## IrAl4Ge (I41/amd)
r2SCAN results
ε2^inter(3 eV): 22
ε2^inter(5 eV): 9.9

## GdPdPtIn (P6_3mc)
r2SCAN results
ε2^inter(3 eV): 10
ε2^inter(5 eV): 7.9